Simulation summary

Nb₂B₃ in Cmcm, no. 63 by r²SCAN => net magnetization 0.00 μB/atom
K₂CeF₆ in P-62m, no. 189 by r²SCAN => net magnetization 0.00 μB/atom
Ba3CdN in P63/mmc by PBEsol => net magnetization 0.11 μB/atom
La₄Ge₃ in I-43d, no. 220 by r²SCAN => net magnetization 0.00 μB/atom
Tl₄HSCl₃ in R3m, no. 160 by r²SCAN+rVV10 => net magnetization 0.00 μB/atom
CsHgScSe₃ in Cmcm, no. 63 by r²SCAN => net magnetization 0.00 μB/atom
NaCuZrS₃ in Cmcm, no. 63 by r²SCAN+rVV10 => net magnetization 0.00 μB/atom
CsHgSO₄ in C2/m, no. 12 by r²SCAN+rVV10 => net magnetization 0.00 μB/atom
Li₂GeSiO₅ in Cm, no. 8 by r²SCAN => net magnetization 0.00 μB/atom
PtSbS in P2₁3, no. 198 by r²SCAN => net magnetization 0.00 μB/atom
LiGeI₃ in Cm, no. 8 by r²SCAN => net magnetization 0.00 μB/atom
LaO(IO₃) in P2₁/c, no. 14 by r²SCAN+rVV10 => net magnetization 0.00 μB/atom